Computed values

Task: estimate the r2SCAN on HSE06 geometries result for oxygen-site tellurium in monoclinic zirconium(IV) oxide (charge +1, spin 1/2, on the O site with 3 Zr at a mean 2.09 Å, about C1 symmetry, nucleus: O with 3 Zr at 2.05 to 2.31 Å, 2.64 Å from the atom with the most spin) (remark: this charge is never the stable one; in a test radical the isotropic part was over 25% off the all-electron value).
Answer: isotropic ¹⁷O hyperfine constant A<sub>iso</sub> -24.9 MHz and electron–nuclear dipolar coupling constant T for ¹⁷O (A∥ = A<sub>iso</sub> + 2T) -15.0 MHz